Computed values

- Ge7Si6C [R3m]: MS1 density of states within about 0.4 eV of the Fermi level 0.042 states/eV per atom
- Ge2Bi2Se5, sheet: sX-LDA calculated smallest direct gap 1.021 eV
- carbon disulfide [Cmce]: DD-r2SCANH calculated band gap 5.85 eV
- Hf2TiSe4Te2 [C2/m]: r2SCAN+D3(BJ) lattice constant a 14.67 Å, lattice constant b 3.747 Å, lattice constant c 8.988 Å, density 6.878 g/cm³, mean distance to the nearest neighbour 2.656 Å, β of the conventional cell 107.4 °
- Ni5GaP [P4/mmm]: DFT-PBEsol density of states within about 0.2 eV of the Fermi level 0.179 states/eV per atom, shear modulus (Hill average) 99.79 GPa, Young's modulus (Hill average) 258.7 GPa, elastic constant C11 318.9 GPa, elastic constant C12 163.1 GPa, elastic constant C13 154.4 GPa
- SrPbV2O8 [P-3]: DFT (r2SCAN) (remark: doubtful) hole mass (harmonic mean over directions) 3.002 m_e
- Au2CuBiO4 [P1]: hybrid DFT (HSE06) calculated smallest direct gap 1.150 eV
- Cd4MgIn3 [R-3m]: PET-OMat-S (machine-learned potential) volume 25.1 Å³/atom
- BaFeCoP2O8 [R3]: CHGNet 0.3.0 (machine-learned potential) (remark: without LO-TO splitting) top optical phonon 1031 cm-1
- C10H8I2N2Pt [C2/c]: HSE03 calculated smallest direct gap 2.306 eV
- CuC6F5 [Cmcm]: r2SCAN+D3(BJ) calculated band gap 2.49 eV
- Hg6Se4TeS [C222]: DFT (r2SCAN) energy of formation -0.22 eV/atom